Task: estimate the r2SCAN result for Mg2AgAlTe4 in I-42m.
Answer: formation energy -0.74 eV per atom

Q: What does PBEsol give for CdCo4Mg6Si4Zn in Cm?
A: The formation energy is -0.27 eV per atom.